[PET-OMAD-S (machine-learned potential)] rhombohedral In2Al3N5 [R-3m, rhombohedral], -1.2% biaxial strain in the (0001) plane: volume per atom = 9.8 Å³ per atom